First-principles data

| Formula | Symmetry | Case | Method | Remark | Result |
|---|---|---|---|---|---|
| NbW3SSe7 | Pm | neutral Se-on-W antisite (site 2 of 3), 24-atom cell | rVV10 | - | average DOS within approximately ±0.4 eV of the Fermi level 0.496 states/eV per atom |
| La$_{5}$Mg$_{4}$Sr | P4/mmm, tetragonal | Ca$_{La}$ center (8-fold site), 1 in 20 | HSE12s | - | average DOS within approximately ±0.4 eV of the Fermi level 0.978 states/eV per atom |
| Ba$_{3}$Nb$_{2}$O$_{9}$Ti | P-3m1, trigonal | neutral V$_{O}$ center (next to 2 Nb), 30-atom cell | r²SCAN | - | average DOS within approximately ±0.4 eV of the Fermi level 0.334 states/eV per atom |
| Al$_{2}$CoTi$_{2}$ | I4mm, tetragonal | neutral Ti$_{Co}$ center, 25-atom cell | WC | - | average DOS within approximately ±0.4 eV of the Fermi level 0.889 states/eV per atom |
| CaLa$_{2}$Mg$_{5}$ | C2/m, monoclinic | - | HISS | - | average DOS within approximately ±0.4 eV of the Fermi level 0.606 states/eV per atom |
| MgNi$_{3}$ | P-4m2, tetragonal | neutral Mg$_{Ni}$ center (16-fold site), 24-atom cell | r²SCAN | - | average DOS within approximately ±0.4 eV of the Fermi level 0.908 states/eV per atom |
| IrSiTi | Pnma, orthorhombic | - | rSCAN | - | average DOS within approximately ±0.4 eV of the Fermi level 0.600 states/eV per atom |
| ordered Hf$_{0.125}$Zr$_{0.25}$Ti$_{0.625}$N | R3m, rhombohedral | C$_{N}$ center (site 3 of 8), 12.5% C | r²SCAN | - | average DOS within approximately ±0.4 eV of the Fermi level 0.367 states/eV per atom |
| ordered SrNiSn$_{0.5}$Si$_{1.5}$ | Cm, monoclinic | - | r²SCAN | - | average DOS within approximately ±0.4 eV of the Fermi level 0.418 states/eV per atom; G$_{H}$ 45.80 GPa; Young's modulus (Voigt–Reuss–Hill average) 115.6 GPa; maximum zone-centre vibrational frequency of the computational cell 366.4 cm-1; ΔH$_{mix}$ relative to SrNiSi$_{2}$ (Cmcm) and SrNiSn$_{2}$ (Cmcm) 26.22 meV atom⁻¹; ν$_{H}$ 0.262 |
| Al$_{2}$CuSe$_{4}$ | P-42m, tetragonal | P$_{Se}$ center, 1 in 16 | LDA | - | average DOS within approximately ±0.4 eV of the Fermi level 0.396 states/eV per atom |
| TaV2W3 | P4/mmm | Mo substituting for W (next to 8 V and 6 W), 1 in 12 | r2SCAN+D3(BJ)-ATM | - | average DOS within approximately ±0.4 eV of the Fermi level 0.798 states/eV per atom |
| Mg11YCu | C2/m | - | MS-PBEl | doubtful | average DOS within approximately ±0.4 eV of the Fermi level 0.477 states/eV per atom |
| Al$_{4}$Mo$_{11}$Nb | Amm2, orthorhombic | - | AM05 | - | average DOS within approximately ±0.4 eV of the Fermi level 0.427 states/eV per atom |
| AuPSr | P-6m2, hexagonal | - | PBEsol | - | average DOS within approximately ±0.4 eV of the Fermi level 0.249 states/eV per atom |
| GaMg$_{2}$O$_{6}$Pt | R3, rhombohedral | Cd$_{Ga}$ center, 1 in 4 | r²SCAN | - | average DOS within approximately ±0.4 eV of the Fermi level 0.461 states/eV per atom |
| Al$_{2}$CoPd$_{3}$Pt$_{3}$ | Cm, monoclinic | - | r²SCAN | doubtful: the run may have ended in a false, metastable or unconverged electronic or spin state | average DOS within approximately ±0.4 eV of the Fermi level 0.538 states/eV per atom; spin polarization around the Fermi energy -38.38 % |
| Ge15C | P1 | neutral F interstitial, 32-atom cell | TPSS | - | average DOS within approximately ±0.4 eV of the Fermi level 0.144 states/eV per atom |
| Bi$_{5}$La$_{3}$Nb | P6$_{3}$/mcm, hexagonal | - | PBEsol | - | average DOS within approximately ±0.4 eV of the Fermi level 0.645 states/eV per atom |
| CrPd$_{3}$Pt$_{12}$ | P4/mmm, tetragonal | - | rVV10 | - | average DOS within approximately ±0.4 eV of the Fermi level 1.413 states/eV per atom; spin polarization around the Fermi energy 13.51 %; largest on-site spin moment 2.389 Bohr magnetons |
| FeSb$_{2}$Y$_{6}$ | P-62m, hexagonal | - | MS-B86bl | - | average DOS within approximately ±0.4 eV of the Fermi level 0.940 states/eV per atom; spin polarization around the Fermi energy 11.07 %; largest on-site spin moment 2.057 Bohr magnetons |
| BaCu | R-3m, rhombohedral | La$_{Ba}$ center, 1 in 14 | BEEF-vdW | - | average DOS within approximately ±0.4 eV of the Fermi level 0.835 states/eV per atom |
| As$_{4}$AuLa$_{2}$Pd$_{3}$ | P-4m2, tetragonal | - | PBEsol | - | average DOS within approximately ±0.4 eV of the Fermi level 0.367 states/eV per atom |
| WN | Cmcm | - | PBEsol | - | average DOS within approximately ±0.4 eV of the Fermi level 0.327 states/eV per atom |
| Hf$_{5}$Si$_{3}$ | P6$_{3}$/mcm, hexagonal | - | r2SCAN-L | - | average DOS within approximately ±0.4 eV of the Fermi level 0.483 states/eV per atom |